SnCd$_{2}$Te$_{3}$ [I4/mmm] by PET-MAD-S 1.6 (machine-learned potential) => cell volume per atom 29 Å3/atom
CdIBr [P4/nmm], cell parameters taken from PbIBr by GGA-PBE => calculated electronic band gap 0.0 eV
Sr$_{2}$TiRuO$_{6}$ [P4/mmm], sheared by +3% between the [100] and [001] axes by GGA-PBE => mean NN distance 2.116 Å, shortest bond length from Sr to its first coordination sphere 2.735 Å, d$_{max}$ from Sr to its first coordination shell 2.875 Å
YNbSi$_{2}$ [Pmn2$_{1}$] by GGA-PBE => cell volume per atom 18 Å3/atom
NbMoS$_{3}$Se [P3m1], at 3 gigapascals by GFN1-xTB (tight binding) => calculated electronic band gap 0.0 eV
In$_{2}$Se$_{3}$, two-dimensional structure by HSE06@PBE => calculated electronic band gap 1.0 eV
RuNiCu$_{3}$ [I4mm], -0.8% (110) biaxial strain by LAK => density of electronic states g(E) within roughly 0.2 eV on either side of the Fermi level 0.916 states/eV per atom
Pd$_{2}$IrNiGe$_{2}$ [P-6m2] by GGA-PBEsol => density of electronic states g(E) within roughly 0.2 eV on either side of the Fermi level 0.499 states/eV per atom
beta-Ge$_{3}$N$_{4}$ by r2SCAN meta-GGA => formation energy -0.2 eV per atom; vs experimental value: Ge3N4 (phase not stated): formation enthalpy = -61.9 kJ/mol (298 K)
PbSiN$_{2}$ [P3m1], +1% biaxial strain parallel to (0001), zero out-of-plane strain by PBE+D3(BJ) => directionally averaged hole effective mass (harmonic mean) 0.463 m_0, strain energy 3.010 meV per atom, average in-plane stress (σ$_{xx}$ + σ$_{yy}$)/2 (tensile > 0) 3.265 GPa
Hf$_{2}$Nb$_{2}$VC$_{5}$ [R3m], at 3 gigapascals by GGA-PBEsol => density of electronic states g(E) within roughly 0.2 eV on either side of the Fermi level 0.340 states/eV per atom
ScFeBC [P4mm] by PW91 => density of electronic states g(E) within roughly 0.2 eV on either side of the Fermi level 0.562 states/eV per atom, spin polarization P close to the Fermi level -46.83 %, maximum spin magnetic moment on a single atom 1.602 Bohr magnetons